Computed values

cubic CeO2, point defect Zr_Ce, under the most favorable growth conditions for the defect / r²SCAN with HSE06 band edges / E_form at the VBM (q = +3) -2.19 eV / E_form at the VBM (q = +2) -1.52 eV / E_form at the VBM (q = +1) 0.09 eV / E_form at the VBM (q = 0) 0.61 eV
LiNbO3-type MgTiO3 (R3c), Ti on Mg's site, in the growth that favours it most / r²SCAN with HSE06 band edges (remark: further charges may be stable) / E_form at the VBM (q = 0) 0.44 eV
berlinite (AlPO4), point defect Ti_Al, under the most favorable growth conditions for the defect / r²SCAN with HSE06 band edges / E_form at the VBM (q = 0) 1.10 eV
ScNbO4 (Pnc2), point defect Sc_Nb, under the most favorable growth conditions for the defect / r²SCAN with HSE06 band edges / E_form at the VBM (q = -1) 4.55 eV / E_form at the VBM (q = -2) 5.89 eV